Calculated properties

At the r2SCAN+rVV10 level, the (311) surface of spinel cadmium thioindate (remark: may be polar) shows a surface energy of 0.78 J/m2.